r2SCAN+SOC run on AuBiSr [No. 160] (remark: doubtful: it includes the strain energy of another functional's geometry) finished: energy relative to the P-6m2 structure = -1.63 meV/atom
HSE06+D3(BJ) run on S2Ta [No. 205] (remark: doubtful: it includes the strain energy of another functional's geometry) finished: energy relative to the P-6m2 structure = 471.9 meV/atom
LDA run on CdMgSe2 [No. 156] finished: energy relative to the P-6m2 structure = -73.53 meV/atom
WC run on AsAuCa [No. 189] (remark: doubtful: it includes the strain energy of another functional's geometry) finished: energy relative to the P-6m2 structure = -38.87 meV/atom
HSE run on RbKHgSb [P-3m1] (remark: doubtful: it includes the strain energy of another functional's geometry) finished: energy relative to the P-6m2 structure = -3.12 meV/atom
MACE-MPA-0 (machine-learned potential) run on Hf3TiP4 [P3m1] finished: energy relative to the P-6m2 structure = -4.76 meV/atom
LDA run on Mn2MoN [R-3m] (remark: not the ground state; doubtful: it includes the strain energy of another functional's geometry) finished: energy relative to the P-6m2 structure = 121.6 meV/atom
HSE run on AuBaSn [No. 47] (remark: doubtful: it includes the strain energy of another functional's geometry) finished: energy relative to the P-6m2 structure = 43.52 meV/atom
WC run on TeZr [No. 225] (remark: doubtful: it includes the strain energy of another functional's geometry) finished: energy relative to the P-6m2 structure = 416.5 meV/atom